First-principles data

La-substituted m-phase Hf₀.₅Zr₀.₅O₂ (P21/c) with a La cation fraction of 6.25% and a compensating O-vacancy fraction of 1.56%, ε_xx = ε_yy = -3% referred to the polar phase's (001) plane, this phase's own lowest-energy orientation, one SQS realization, Hf₁₅Zr₁₅La₂O₆₃ / r²SCAN+rVV10 / average dynamical charge of La, Born (transverse): 4.35 e / average dynamical charge of Hf, Born (transverse): 5.18 e / average dynamical charge of Zr, Born (transverse): 5.24 e / average dynamical charge of O, Born (transverse): -2.62 e
Y adatom on freestanding h-BN (monolayer) with a four-atom pore, made by removing one N and its three neighbours, with each of the 6 rim atoms capped by a single H / r²SCAN+rVV10 (remark: not checked against measurements) / cross-layer diffusion barrier starting at the landing site: 0.76 eV / energy barrier for passing through the monolayer from its lowest-energy site: 0.82 eV
M-phase (P21/c) HfO₂ (011) film with 8 layers of metal ions and vacuum on both sides, F substituted for O at 2 F per O, 3 O replaced per 37 Å² on each face / r²SCAN+rVV10 (remark: not checked against measurements) / mean bond length of surface oxygen with 3 cation neighbours: 2.07 angstrom / mean Bader charge of 3-coordinate oxygen at the surface: -1.28 e
the gas-phase reaction Ni(Me-amd)2 → Ni(CH3NC(CH3)NCH2) + HMe-amd, HMe-amd: N,N'-dimethylacetamidine, Me-amd: N,N'-dimethylacetamidinate / CCSD(T)//PBE0-D3(BJ) (remark: not checked against measurements; a large T1 diagnostic; a ground state's spin is unsure) / enthalpy of reaction at 298 K: 240.5 kJ mol⁻¹
amorphous TiO2 with 4.1 OH per nm², tetrakis(tert-butoxo)hafnium adsorbed, 1.46 nm² cell, gas at 10 Pa / transition-state theory on r²SCAN+rVV10 (remark: not checked against measurements; crowded by its periodic images; one patch of a glass that a learned potential made) / log10 of the equilibrium fractional coverage by the intact molecule at 250 °C, ignoring reactions: 0.0
reaction 2 Co(EtCp)2(g) + 9 Al(CH3)3(g) + 47/2 H2(g) → Co2Al9(s) + 14 C2H4(g) + 27 CH4(g) / ωB97M-V with measured sublimation enthalpies and rev-vdW-DF2's formation energy of the solid (remark: this method missed its lab check) / reaction enthalpy at 298 K: -15.56 eV
reaction Al(Me-amd)(CH3)* → Al(Me-amd)* + CH3* on Rh(111), Me-amd: N,N'-dimethylacetamidinate / harmonic transition-state theory on RPBE//rev-vdW-DF2 (remark: no saddle, as the path falls straight to the products) / 200 °C forward rate constant, log10(k/s⁻¹): 13.0 / 300 °C forward rate constant, log10(k/s⁻¹): 13.1 / 400 °C forward rate constant, log10(k/s⁻¹): 13.1 / log10(k_rev/s⁻¹) at 300 °C, per site at unit coverages: 7.1
aqueous Ga(OH)₂(H₂O)-AsH₂ + OH⁻ reaction (Ga–As cleavage, GaAs cluster model), hydrolysis reaction, 2 additional explicit waters, etchant concentration 1 mol/L / r²SCAN-D4/SMD//B3LYP-D4 (remark: this method missed its lab check; includes the metal's uptake of water; the metal may hold too few waters) / free energy of the pre-reaction complex with respect to the isolated reactants at 25 °C: -61.6 kJ mol⁻¹ / Gibbs energy at 25 °C of transition state 1 (Ga–O formation with Ga–As scission) with respect to the infinitely separated reactants: 26.3 kJ mol⁻¹ / Gibbs energy of the intermediate relative to the separated reactants (with the bond broken and no new group other than water on the metal, 25 °C): 7.4 kJ/mol / ΔG‡(TS2, H transfer) measured from the separated reactants at 25 °C: 1.4 kJ mol⁻¹ / free energy of the product complex with respect to the isolated reactants at 25 °C: -54.5 kJ mol⁻¹
Pt(111) (clean surface), surface Pt atom (bonded to 9 Pt, and to Mo of the adsorbate; 0.1 Å below the adsorbate-free surface's top heavy atom) beside the adsorbed product of the step Mo(CO)6 → Mo(CO)5* + CO*, adsorbate coverage of 0.94 per nm² / PBEsol ΔSCF on r²SCAN+rVV10 geometries (remark: its lab check passed, but had no case like this; the program warned about the relaxation's electronic state; the product may have lower forms) / binding energy of the Pt 4f7/2 photoemission line (zero at the Fermi level, calibrated using one measured line): 71.21 eV / Pt 4f7/2 relative binding energy (substrate line set to zero): 0.14 eV
HfF₄ (100) surface, reaction Hf(C2H5)3* + F* → Hf vacancy + HfF(C2H5)3(g) at a top Hf atom (originally bonded to 6 F), 1.52 nm² supercell / RPBE//r²SCAN+rVV10 (remark: not checked against measurements) / energy to desorb the etch product: -1.00 eV
epitaxial Pt strained to the in-plane lattice of Ir(110) / RPBE (remark: the same calculation in r2SCAN+rVV10 missed its lab check on wetting) / energy per atom to add ML 1, referenced to strain-free bulk metal (negative if wetting): -0.53 eV / differential formation energy per atom of monolayer 2 (reference: unstrained bulk metal): -0.10 eV / differential formation energy per atom of monolayer 3 (reference: unstrained bulk metal): 0.09 eV / Δγ for the first monolayer, bulk-metal reference: -0.79 J/m² / E_b(1 ML) = (E_slab + N E_atom − E_ML/slab)/N: 5.36 eV / overlayer-to-subsurface energy difference per atom, E_sub − E_surf, for the first ML capped by one substrate layer: 0.76 eV
diamond cubic Si (Fd-3m), interstitial Fe / r²SCAN with HSE06 band edges (remark: a lower state may be missing; such peaks were too low in GaN) / PL band maximum ħω_max for radiative capture of a CBM electron in charge state +1: 0.63 eV
bare W(110) slab, HfCl4 adsorbed on a full inhibitor layer of trimethylamine (bound by NMe3 → C3H8N* + ½ H2; 3.4 per nm²), less one molecule per cell,, 1.48 nm² surface unit cell, gas-phase pressure of 10 Pa / transition-state theory on rev-vdW-DF2//r²SCAN+rVV10 (remark: not checked against measurements; with estimated vibrations) / log10 of the equilibrium fractional coverage by the intact molecule at 250 °C, ignoring reactions: -8.8
aluminum–iodine neutral-atom pair in isolation, lowest-energy state found, with respect to the isolated atoms / scalar-relativistic ωB97M-V (remark: not checked against measurements) / interatomic potential at 0.25 Å: 7375.9 eV / interatomic potential at 0.3 Å: 4919.5 eV / interatomic potential at 0.35 Å: 3416.0 eV / interatomic potential at 0.4 Å: 2412.3 eV / interatomic potential at 0.45 Å: 1747.6 eV / interatomic potential at 0.5 Å: 1300.5 eV
H at a subsurface interstitial site of the Al/Rh-terminated RhAl(110) surface, weakest-bound H at 10.6 atoms/nm² (8/cell), most stable subsurface site at depth ≤ 2.15 Å, others still adsorbed / RPBE on rescaled rev-vdW-DF2 geometries (remark: the same calculation in rev-vdW-DF2 missed its lab check on pure metals) / energy with respect to surface-adsorbed H: 1.09 eV
amorphous In-Ga-Zn oxide (In:Ga:Zn = 1:3:2), hydroxyl's O at an O vacancy holding two H (charge +2) / r2SCAN (remark: such values missed their lab check; a learned potential made the glass; some sites include a lasting rearrangement of the glass) / ¹⁷O NMR quadrupolar coupling magnitude abs(C_Q), averaged over 6 sites: 6.78 MHz / ¹⁷O C_Q magnitude (min of 6 sites): 5.94 MHz / largest absolute ¹⁷O quadrupole coupling constant C_Q among 6 sites: 7.78 MHz / 1σ variation over 6 sites in the unsigned ¹⁷O NMR quadrupolar coupling C_Q: 0.74 MHz